Simulation summary

## LuVHg (No. 42), (010) biaxial strain, ε = -3%
PBEsol results
longest Lu–neighbour distance in the first coordination sphere: 3.491 Å
lattice strain perpendicular to the (010) planes: 1.478 %

## M'-lutetium orthotantalate (No. 13), (001) biaxial strain, ε = +1%
PBEsol results
longest Lu–neighbour distance in the first coordination sphere: 2.561 Å
lattice strain perpendicular to the (001) planes: -0.627 %

## LuYO₃ (No. 156), uniaxial strain ε = -0.5% along [11-20]
PBEsol results
remark: doubtful
longest Lu–neighbour distance in the first coordination sphere: 2.216 Å

## lanthanum lutetium oxide (No. 12), uniaxial strain ε = -1.5% along [010]
PBE results
longest Lu–neighbour distance in the first coordination sphere: 2.258 Å
mean ε_trans: 0.540 %

## LuLaTe₆ (No. 38), uniaxial strain ε = -2.4% along [100]
PBE+D3(BJ) results
longest Lu–neighbour distance in the first coordination sphere: 3.283 Å
mean ε_trans: 0.892 %

## LuSbPNF₂ (No. 6), (010) biaxial strain, ε = +0.8%
PBE results
longest Lu–neighbour distance in the first coordination sphere: 2.242 Å
lattice strain perpendicular to the (010) planes: -0.345 %

## LuTa₃O₉ (No. 11), (100) biaxial strain, ε = -2.25%
r2SCAN results
longest Lu–neighbour distance in the first coordination sphere: 2.486 Å
lattice strain perpendicular to the (100) planes: 1.595 %

## LaYLu₂O₆ (No. 6), uniaxial strain ∥ [100]: +2%, transverse dimensions constant
r2SCAN results
remark: doubtful: the result may have an error that comes from the set-up or the analysis
longest Lu–neighbour distance in the first coordination sphere: 2.575 Å